DFT results

Calculations on a complex of a P substitutional on Si and a P substitutional on Si in beta-Si3N4 (spin state with total moment 1 μB for defect charge +1 and 0 μB for defect charge 0, metastable form of the defect at charge +1) with r2SCAN + one-dimensional multiphonon theory with HSE06 coupling (remark: it has rearranged away from the named sites; one charge is never the lowest (negative U); from an extrapolated curve; other routes probably dominate; depends on where the coupling is taken; such values missed their lab check badly, and real capture can be far faster) yield a direct multiphonon capture cross-section at 300 K (electron capture at charge +1) of 2.2e-20 cm².
Calculations on a complex of a Ge substitutional on Al and an O vacancy in sapphire (Al2O3) (spin state with total moment 0 μB for defect charge +1 and 1 μB for defect charge 0) with DD-r2SCAN + one-dimensional multiphonon theory with HSE06 coupling (remark: other routes probably dominate; depends on where the coupling is taken; such values missed their lab check badly, and real capture can be far faster) yield a direct multiphonon capture cross-section at 300 K (electron capture at charge +1) of 6e-19 cm².
With HSE06 + one-dimensional multiphonon theory, we obtain for Zr on Ga's site next to a vacancy of Ga in beta-Ga2O3 [C2/m] (on the Ga site with 4 O neighbours at a mean 1.84 Å and the Ga site with 4 O neighbours at a mean 1.84 Å, net spin 1 μB at charge -1 and 0 μB at charge -2, in a metastable form at charge -1) (remark: it has rearranged away from the named sites; one charge is never the lowest (negative U); the carrier changes its orbital on the way; such values missed their lab check badly, and real capture can be far faster) a direct multiphonon capture cross-section at 300 K (electron capture at charge -1) of 6.9e-21 cm², a direct multiphonon capture cross-section at 150 K (electron capture at charge -1) of 2.6e-22 cm², a direct multiphonon capture cross-section at 450 K (electron capture at charge -1) of 6.9e-20 cm², a direct multiphonon capture coefficient at 300 K (electron capture at charge -1) of 1.5e-13 cm³/s and an activation energy of the capture cross-section near 300 K (electron capture at charge -1) of 0.14 eV.
Calculations on Bi on Ti's site in anatase TiO2 [I41/amd] (net spin 0 μB at charge +1 and 1 μB at charge 0) with HISS + one-dimensional multiphonon theory with HSE06 coupling (remark: one charge is never the lowest (negative U); other routes probably dominate; such values missed their lab check badly, and real capture can be far faster) yield a direct multiphonon capture cross-section at 300 K (electron capture at charge +1) of 9.5e-20 cm².
Calculations on an Al substitutional on C in 4H-SiC (C(k) site, total magnetization 2 μ_B (q = +3) and 1 μ_B (q = +2)) with HSE06 + one-dimensional multiphonon theory (remark: the spin is unsure; the same atoms are lower as another defect; the repulsion is overstated; such values missed their lab check badly, and real capture can be far faster) yield a direct multiphonon capture cross-section at 300 K (hole capture at charge +2) of 1.4e-19 cm², a direct multiphonon capture cross-section at 150 K (hole capture at charge +2) of 4.9e-21 cm², a direct multiphonon capture cross-section at 450 K (hole capture at charge +2) of 6.8e-19 cm², a direct multiphonon capture coefficient at 300 K (hole capture at charge +2) of 1.3e-12 cm³/s and an activation energy of the capture cross-section near 300 K (hole capture at charge +2) of 0.11 eV.
With HISS + one-dimensional multiphonon theory with HSE06 coupling, we obtain for a native O interstitial in Hf1 O2 [Pca2_1, no. 29] (spin state with total moment 1 μB for defect charge +1 and 0 μB for defect charge 0) (remark: one charge is never the lowest (negative U); such values missed their lab check badly, and real capture can be far faster) a direct multiphonon capture cross-section at 300 K (hole capture at charge 0) of 8.5e-16 cm².
Calculations on a complex of an Y substitutional on Zr and an O vacancy in ordered Hf0.5Zr0.5O2 [Pc, no. 7] (O position, neighbour shell 1 Hf + 2 Zr averaging 2.11 Å, spin moment 1 μB at q = +2, 0 μB at q = +1) with HSE06 + one-dimensional multiphonon theory (remark: the host also self-traps holes; such values missed their lab check badly, and real capture can be far faster) yield a direct multiphonon capture cross-section at 300 K (hole capture at charge +1) of 1.6e-17 cm², a direct multiphonon capture cross-section at 150 K (hole capture at charge +1) of 1e-18 cm², a direct multiphonon capture cross-section at 450 K (hole capture at charge +1) of 6e-17 cm², a direct multiphonon capture coefficient at 300 K (hole capture at charge +1) of 1.2e-10 cm³/s and an activation energy of the capture cross-section near 300 K (hole capture at charge +1) of 0.09 eV.
With HSE06 + one-dimensional multiphonon theory, we obtain for a Si substitutional on Y in cubic Y2O3 [Ia-3, no. 206] (Y site surrounded by 6 O atoms averaging 2.28 Å away, m_tot(q = -1) = 0 μB, m_tot(q = -2) = 1 μB, q = -2 not in its ground-state configuration) (remark: it has rearranged away from the named sites; from an extrapolated curve; such values missed their lab check badly, and real capture can be far faster) a direct multiphonon capture cross-section at 300 K (electron capture at charge -1) of 4.8e-20 cm², a direct multiphonon capture cross-section at 150 K (electron capture at charge -1) of 1.5e-23 cm², a direct multiphonon capture cross-section at 450 K (electron capture at charge -1) of 1.4e-18 cm², a direct multiphonon capture coefficient at 300 K (electron capture at charge -1) of 7.8e-13 cm³/s and an activation energy of the capture cross-section near 300 K (electron capture at charge -1) of 0.25 eV.
Calculations on a Tc substitutional on Ge in tetragonal GeO2 (spin state with total moment 2 μB for defect charge +1 and 3 μB for defect charge 0) with HSE06 + one-dimensional multiphonon theory (remark: depends on where the coupling is taken; such values missed their lab check badly, and real capture can be far faster) yield a direct multiphonon capture cross-section at 300 K (hole capture at charge 0) of 3.2e-19 cm², a direct multiphonon capture cross-section at 150 K (hole capture at charge 0) of 4.1e-19 cm², a direct multiphonon capture cross-section at 450 K (hole capture at charge 0) of 3e-19 cm², a direct multiphonon capture coefficient at 300 K (hole capture at charge 0) of 3.3e-12 cm³/s and an activation energy of the capture cross-section near 300 K (hole capture at charge 0) of -0.01 eV.
Calculations on a Cr substitutional on La in hexagonal La2O3 (spin state with total moment 2 μB for defect charge +1 and 3 μB for defect charge 0) with HSE06 + one-dimensional multiphonon theory (remark: from an extrapolated curve; other routes probably dominate; such values missed their lab check badly, and real capture can be far faster) yield a direct multiphonon capture cross-section at 300 K (electron capture at charge +1) of 2.7e-15 cm², a direct multiphonon capture cross-section at 150 K (electron capture at charge +1) of 2.7e-15 cm², a direct multiphonon capture cross-section at 450 K (electron capture at charge +1) of 3e-15 cm², a direct multiphonon capture coefficient at 300 K (electron capture at charge +1) of 3.1e-08 cm³/s and an activation energy of the capture cross-section near 300 K (electron capture at charge +1) of 0.01 eV.
Calculations on a Fe substitutional on Ga in As1 Ga1 (spin state with total moment 5 μB for defect charge 0 and 4 μB for defect charge -1) with r2SCAN + one-dimensional multiphonon theory with HSE06 coupling (remark: other routes probably dominate; such values missed their lab check badly, and real capture can be far faster) yield a direct multiphonon capture cross-section at 300 K (electron capture at charge 0) of 6.2e-23 cm² and a direct multiphonon capture cross-section at 300 K (hole capture at charge -1) of 1.1e-21 cm².
Calculations on a Pt substitutional on Ti in tetragonal SrTiO3 (spin state with total moment 0 μB for defect charge 0 and 1 μB for defect charge -1) with HISS + one-dimensional multiphonon theory with HSE06 coupling (remark: depends on the cell's size; may include a distortion of the host itself; such values missed their lab check badly, and real capture can be far faster) yield a direct multiphonon capture cross-section at 300 K (electron capture at charge 0) of 1.5e-19 cm².